Computed values

GaN (P63mc) with Bi on 2.78% of the N sites (1.2×10²¹ cm⁻³), periodic array of neutral dopants, at the undoped r2SCAN lattice, no spin-orbit coupling by r²SCAN (remark: not checked against measurements) -> no. of free carriers per dopant (host conduction or valence band) 0.00
zinc-blende SiC (3C, F-43m) containing 7.6×10²⁰ V atoms/cm³ in place of 1.56% of the Si atoms, periodically repeated neutral impurity with -42m point symmetry, at the pure host's r2SCAN lattice constants, SOC not included by TASK on r2SCAN geometries (remark: not checked against measurements; another form is close in energy, and other methods may prefer it; one dopant per cell can't show mixed charge states) -> no. of free carriers per dopant (host conduction or valence band) 0.00
R3m InGaZnO4 with 11.1% of the In atoms replaced by P (1.4×10²¹ cm⁻³), ordered uncharged dopants of point symmetry m, crystal with separate gallium and zinc layers, r2SCAN-optimized lattice of the undoped material, spin-orbit effects ignored by r²SCAN (remark: not checked against measurements; another form is close in energy, and other methods may prefer it; one dopant per cell can't show mixed charge states) -> no. of free carriers per dopant (host conduction or valence band) 0.00
4H-SiC (P63mc) with Bi on 0.781% of the Si sites (3.8×10²⁰ cm⁻³), periodic array of neutral dopants, site beside 4 C (quasi-cubic), at the undoped r2SCAN lattice, site symmetry 3m, no spin-orbit coupling by TASK on r2SCAN geometries (remark: not checked against measurements; another form is close in energy, and other methods may prefer it; one dopant per cell can't show mixed charge states) -> no. of free carriers per dopant (host conduction or valence band) 0.00